Calculations on Ti substituting for Ni at the coincidence interface of Si-terminated NiSi2(111) with O-terminated α-quartz SiO2(0001) (substituting on the most open Ni site, one solute atom per 0.88 nm², matched at 7:4 surface cells, rotated by 19.1°, SiO2 strained by 2.4% and 2.4%) with r2SCAN (remark: not checked against measurements; an idealized interface, with no sites tried inside the SiO2; the partner has distorted; the two sides sheared, so it depends on the coverage) yield a segregation energy from its most stable form, off the lattice sites beside an empty Ni site, in bulk NiSi2 (negative if bound) of -0.55 eV.

Calculations on Si_C-V_C in 4H-SiC (on the quasi-cubic site of C and the quasi-cubic site of C, net spin 1 μB at charge -1 and 0 μB at charge -2) with r2SCAN (remark: the same atoms are lower as another defect; it has rearranged away from the named sites; this method missed its lab check) yield a trap level Et − Ev (1-/2-) of 2.42 eV and a trap depth Ec − Et (1-/2-) of 0.18 eV.

With PBE0-D3(BJ)/SMD//B3LYP-D4, we obtain for the In-O cleavage reaction in the wet etch of In silicate by aqueous HF2⁻ (model cluster In(OH)2(H2O)-OSi(OH)3) (3 further explicit waters, etchant at 1 mol/L, a path on which the metal first binds the new group) (remark: this method missed its lab check; the change with temperature is unreliable; the metal has fewer neighbors than in many solids, so may react far more easily than its film; the metal may hold too few waters; ωB97M-V's barriers on metals are below measured ones; forms with a further bridge, which can be much lower, were left out) a log10 of the pseudo-first-order Eyring rate constant per bond in s⁻¹ at 80 °C and 1 mol/L etchant of 7.5.

With LAK on r2SCAN geometries, we obtain for a Ga atom (neighbours O at 1.92, 2.00, 2.02 and 2.04 Å; H at 1.60 Å; nearest metal Ga at 2.91 Å; 1.6 Å from the defect) at an O vacancy holding one H (charge +1; as H on metal; the missing O was bonded to 1 In and 2 Ga; nearest metals Ga at 2.1 Å, In at 2.5 Å, Ga at 2.6 Å, Ga at 3.2 Å and Ga at 3.4 Å) in amorphous indium gallium zinc oxide with an atomic ratio of In:Ga:Zn = 1:4:1 (remark: such values missed their lab check; a learned potential made the glass; the sign means little, as η is near 1) a ⁷¹Ga quadrupole coupling C_Q (eQV_zz/h) of -11.0 MHz and an asymmetry parameter η of the electric field gradient tensor of 0.90.

Calculations on the point defect Ru_i in Te-I with DD-RSH-CAM (remark: an unsure finite-size correction; a lower state may be missing; a charge may not be stable; this method missed its lab check on levels) yield a zero-phonon line energy E_ZPL for capture of an electron by the defect with charge +1 of 0.23 eV.

With LAK on r2SCAN geometries, we obtain for an O atom (bonded to 1 In, 1 Ga and 2 Zn at 1.97 to 2.28 Å) in amorphous indium gallium zinc oxide with an atomic ratio of In:Ga:Zn = 2:3:1 (defect-free, quenched sample 6) (remark: such values missed their lab check; a learned potential made the glass) an oxygen-17 quadrupolar coupling C_Q of -2.83 MHz.

Calculations on AlH(CH2CHCH2)(ads) on NiAl(100) with Al termination with RPBE//rev-vdW-DF2 (remark: the same calculation in rev-vdW-DF2 missed its lab check; some starts fell apart, so it may be short-lived) yield a ΔEf (vs. Al(s), CH4(g), H2(g)) of 2.48 eV.

With HSE06 on r2SCAN geometries, we obtain for an O atom (bonded to 2 Ga and 1 Zn; 2.85 Å from the defect) at an O vacancy holding one H (charge +1; as H on metal; the missing O was bonded to 3 Ga; nearest metals Ga at 1.7 Å, Ga at 2.1 Å, Ga at 3.0 Å, Ga at 3.0 Å and Zn at 3.1 Å) in amorphous Ga-Zn oxide (Ga:Zn = 2:1) (remark: such values missed their lab check; a learned potential made the glass) an oxygen-17 quadrupolar coupling C_Q of -4.83 MHz.